Computed values

one Ni atom on free-standing graphene with a single C vacancy, at 4% biaxial tension
functional: RPBE on r2SCAN+rVV10 geometries
remark: the same calculation in r2SCAN+rVV10 missed its lab check
adsorption energy at the most stable site, relative to the isolated atom (positive = bound): 6.71 eV
ETS − E_free atom for penetration through the sheet: -5.53 eV
relative energy of the deepest site (zero: adatom on pristine sheet): -5.51 eV
energy at the through-sheet saddle point with respect to an adatom on the defect-free sheet: -4.33 eV

Cu [Fm-3m], Ru_Cu-O_i pair, separated by 2.00 Å, 4 host atoms adjacent to both, 5 Cu around O, 108-site supercell
functional: DFT-r2SCAN
remark: not checked against measurements
pair binding energy (positive when binding is favorable): 0.023 eV